Compound  System  Theory  Remark  Result
AlN:C (P6₃mc) with [C] = 6.7×10²⁰ cm⁻³ (1.39% of Al sites)  periodic neutral doping, host r2SCAN lattice, single mirror plane at the site, without spin-orbit coupling  LAK on r²SCAN geometries  not checked against measurements; another form is close in energy, and other methods may prefer it  theoretical centroid of the lowest majority-spin in-gap impurity band above the VBM 1.02 eV; theoretical lower edge of the lowest majority-spin in-gap impurity band relative to the VBM 1.01 eV; theoretical upper edge of the lowest majority-spin in-gap impurity band above the VBM 1.03 eV; filling of the lowest majority-spin dopant-induced band inside the gap 100 %; PDOS weight on C of the lowest majority-spin in-gap impurity state 1 %; projection onto C's neighbours of the lowest-lying spin-majority in-gap impurity band 69 %
ZnO:Mn (P63mc, [Mn] = 1.2×10²¹ cm⁻³, 2.78% of Zn sites)  periodic dopants in charge state q = 0, undoped lattice parameters from r2SCAN, w/o SOC  r²SCAN  not checked against measurements  theoretical centroid of the lowest majority-spin in-gap impurity band above the VBM 0.10 eV; theoretical lower edge of the lowest majority-spin in-gap impurity band relative to the VBM 0.07 eV; theoretical upper edge of the lowest majority-spin in-gap impurity band above the VBM 0.15 eV; filling of the lowest majority-spin dopant-induced band inside the gap 100 %; PDOS weight on Mn of the lowest majority-spin in-gap impurity state 65 %; projection onto Mn's neighbours of the lowest-lying spin-majority in-gap impurity band 16 %
AlSb (F-43m) with O on 3.12% of the Sb sites (5.4×10²⁰ cm⁻³)  periodic array of neutral dopants, at the undoped r2SCAN+rVV10 lattice, site symmetry 3m, no spin-orbit coupling  TASK on r²SCAN geometries  not checked against measurements  theoretical centroid of the lowest majority-spin in-gap impurity band above the VBM 0.44 eV; theoretical lower edge of the lowest majority-spin in-gap impurity band relative to the VBM 0.30 eV; theoretical upper edge of the lowest majority-spin in-gap impurity band above the VBM 0.48 eV; filling of the lowest majority-spin dopant-induced band inside the gap 100 %; PDOS weight on O of the lowest majority-spin in-gap impurity state 6 %; projection onto O's neighbours of the lowest-lying spin-majority in-gap impurity band 27 %